Calculations on Cu diffusion by exchange with a vacancy in titanium aluminum carbide (Ti₂AlC) in P6₃/mmc, #194 (substitutional on the Al site, paired with V_Al) with r2SCAN yield a magnetic moment of Cu at the transition state of 0.0 Bohr magnetons, a defect relaxation volume in the saddle-point configuration of -0.2 Å^3, a shortest Cu-Ti interatomic distance at the saddle point of 2.81 Å and a shortest Cu-Al interatomic distance at the saddle point of 2.82 Å.

With r2SCAN, we obtain for an additional copper atom in the amorphous Zr₆₁Ni₃₉ matrix (initially placed in the largest voids and relaxed, averaged over sites) (remark: a learned potential made the glass) a magnetic moment of Cu at rest of 0.0 Bohr magnetons and a distance from Cu to its nearest neighbor at rest of 2.49 Å.

Calculations on the Cu interstitial (Cuᵢ) in pentatitanium trisilicide in P6₃/mcm, #193 with r2SCAN yield a local magnetic moment on Cu of 0.0 Bohr magnetons, a relaxation volume of 12.2 Å^3, a d_min(Cu-Ti) of 2.38 Å and a d_min(Cu-Si) of 2.98 Å.